Computed values

Q: What does SOGGA give for ScTiFe2Re2 (Imm2) (remark: doubtful: the cell and its end members may not have kept one structure)?
A: The energy of mixing from ScTiFe4 and ScTiRe4 in the F-43m structure is 28.89 meV/atom.